Formula & Symmetry & Theory & Volume [Å³ per atom] \\
\hline
Cu$_2$Al$_3$ & R$\bar{3}$m & EAM (force field) & 13.4 \\